First-principles data

gaseous Pt(OH)(Me-amd), name: (N,N'-dimethylacetamidinato)(hydroxo)platinum
functional: binary-encounter-Bethe (BEB) theory on G0W0 levels//ωB97X-D3(BJ)
remark: not checked against measurements
peak electron-impact total ionization cross section (TICS): 25.8 Å²
electron energy E_max at peak ionization cross section: 76 eV

gaseous Mo(acac)3, name: tris(acetylacetonato)molybdenum
functional: binary-encounter-Bethe (BEB) theory on G0W0 levels//ωB97X-D3(BJ)
remark: not checked against measurements
peak electron-impact total ionization cross section (TICS): 55.8 Å²
electron energy E_max at peak ionization cross section: 77 eV

gaseous SiH(SH), name: hydrido(sulfanyl)silicon
functional: binary-encounter-Bethe (BEB) theory on G0W0 levels//ωB97X-D3(BJ)
remark: this method missed its lab check
peak electron-impact total ionization cross section (TICS): 8.64 Å²

gaseous AlH2(SiH3), name: dihydrido(silyl)aluminium
functional: binary-encounter-Bethe (BEB) theory on G0W0 levels//ωB97X-D3(BJ)
remark: this method missed its lab check
peak electron-impact total ionization cross section (TICS): 9.23 Å²

gaseous ReO3(NH2), name: amidotrioxorhenium
functional: binary-encounter-Bethe (BEB) theory on G0W0 levels//ωB97X-D3(BJ)
remark: not checked against measurements
peak electron-impact total ionization cross section (TICS): 11.6 Å²
electron energy E_max at peak ionization cross section: 91 eV

gaseous Se(OH)(OiPr), name: hydroxo(isopropoxo)selenium
functional: binary-encounter-Bethe (BEB) theory on G0W0 levels//ωB97X-D3(BJ)
remark: this method missed its lab check
peak electron-impact total ionization cross section (TICS): 16.5 Å²

gaseous GeBr4, name: germanium tetrabromide
functional: binary-encounter-Bethe (BEB) theory on Hartree-Fock orbitals with an ωB97M-V threshold
remark: this method missed its lab check
peak electron-impact total ionization cross section (TICS): 18.1 Å²

gaseous Mo(NtBu)F, name: (tert-butylimido)fluoromolybdenum
functional: binary-encounter-Bethe (BEB) theory on G0W0 levels//ωB97X-D3(BJ)
remark: not checked against measurements
peak electron-impact total ionization cross section (TICS): 20.2 Å²
electron energy E_max at peak ionization cross section: 77 eV

gaseous GeMe2(OH)2, name: dihydroxydimethylgermane
functional: binary-encounter-Bethe (BEB) theory on Hartree-Fock orbitals with an ωB97M-V threshold
remark: this method missed its lab check
peak electron-impact total ionization cross section (TICS): 12.0 Å²

gaseous GeF2(NH2)2, name: diaminodifluorogermane
functional: binary-encounter-Bethe (BEB) theory on G0W0 levels//ωB97X-D3(BJ)
remark: this method missed its lab check
peak electron-impact total ionization cross section (TICS): 10.2 Å²

gaseous SbCl2(OEt), name: dichloro(ethoxo)antimony
functional: binary-encounter-Bethe (BEB) theory on G0W0 levels//ωB97X-D3(BJ)
remark: this method missed its lab check
peak electron-impact total ionization cross section (TICS): 18.6 Å²

gaseous ZnMe(hfac), name: (hexafluoroacetylacetonato)(methyl)zinc
functional: binary-encounter-Bethe (BEB) theory on Hartree-Fock orbitals with an ωB97M-V threshold
remark: this method missed its lab check
peak electron-impact total ionization cross section (TICS): 19.9 Å²

gaseous Sn(iPr), name: isopropyltin
functional: binary-encounter-Bethe (BEB) theory on Hartree-Fock orbitals with an ωB97M-V threshold
remark: this method missed its lab check
peak electron-impact total ionization cross section (TICS): 13.2 Å²

gaseous YOBr, name: bromooxoyttrium
functional: binary-encounter-Bethe (BEB) theory on G0W0 levels//ωB97X-D3(BJ)
remark: not checked against measurements
peak electron-impact total ionization cross section (TICS): 11.7 Å²
electron energy E_max at peak ionization cross section: 67 eV

gaseous As(tBu), name: (tert-butyl)arsenic
functional: binary-encounter-Bethe (BEB) theory on G0W0 levels//ωB97X-D3(BJ)
remark: this method missed its lab check
peak electron-impact total ionization cross section (TICS): 16.2 Å²

gaseous Te(SiH3)Cl, name: chloro(silyl)tellurium
functional: binary-encounter-Bethe (BEB) theory on G0W0 levels//ωB97X-D3(BJ)
remark: this method missed its lab check
peak electron-impact total ionization cross section (TICS): 13.8 Å²

gaseous SiMe3(OiPr), name: isopropoxytrimethylsilane
functional: binary-encounter-Bethe (BEB) theory on Hartree-Fock orbitals with an ωB97M-V threshold
remark: this method missed its lab check
peak electron-impact total ionization cross section (TICS): 20.8 Å²

gaseous InMe3(SMe2), name: (dimethyl sulfide)trimethylindium
functional: binary-encounter-Bethe (BEB) theory on Hartree-Fock orbitals with an ωB97M-V threshold
remark: this method missed its lab check
peak electron-impact total ionization cross section (TICS): 22.9 Å²

gaseous WClBr4, name: tetrabromochlorotungsten
functional: binary-encounter-Bethe (BEB) theory on G0W0 levels//ωB97X-D3(BJ)
remark: not checked against measurements
peak electron-impact total ionization cross section (TICS): 25.8 Å²
electron energy E_max at peak ionization cross section: 62 eV

gaseous Ta(OEt)4, name: tetraethoxotantalum
functional: binary-encounter-Bethe (BEB) theory on G0W0 levels//ωB97X-D3(BJ)
remark: not checked against measurements
peak electron-impact total ionization cross section (TICS): 36.7 Å²
electron energy E_max at peak ionization cross section: 77 eV

gaseous HfCpMe, name: (cyclopentadienyl)(methyl)hafnium
functional: binary-encounter-Bethe (BEB) theory on G0W0 levels//ωB97X-D3(BJ)
remark: not checked against measurements; spin-contaminated
peak electron-impact total ionization cross section (TICS): 22.0 Å²
electron energy E_max at peak ionization cross section: 64 eV

gaseous FeF(CO), name: carbonylfluoroiron
functional: binary-encounter-Bethe (BEB) theory on G0W0 levels//ωB97X-D3(BJ)
remark: not checked against measurements
peak electron-impact total ionization cross section (TICS): 8.29 Å²
electron energy E_max at peak ionization cross section: 106 eV

gaseous Sb(SiH3)2, name: bis(silyl)antimony
functional: binary-encounter-Bethe (BEB) theory on G0W0 levels//ωB97X-D3(BJ)
remark: this method missed its lab check
peak electron-impact total ionization cross section (TICS): 15.1 Å²

gaseous Si(CH2SiMe3)(OMe)3, name: trimethoxy(trimethylsilylmethyl)silane
functional: binary-encounter-Bethe (BEB) theory on G0W0 levels//ωB97X-D3(BJ)
remark: this method missed its lab check
peak electron-impact total ionization cross section (TICS): 33.3 Å²